Calculated properties

compound; case; method; remark; surface segregation energy E_seg^surf relative to the antisite in bulk NiSi, antisite on the NiSi fracture surface (negative if bound) [eV]
Ni substituting for Si at the coincidence interface of Pnma NiSi(010) with Ta-terminated WC-type TaN(0001); one antisite in an interface area of 1.42 nm², surface-cell ratio 5:19, relative rotation 7.4°, mismatch accommodated in TaN (3.5%, -3%); r2SCAN; "not checked against measurements; an idealized interface, with no sites tried inside the TaN; the host has moments that may be an artifact; the conductor would break within itself first"; -1.74